DFT results

## YbPd2 intermetallic in No. 227
TPSS results
mean density of states in a window of roughly ±0.2 eV centred on EF: 0.623 states/eV per atom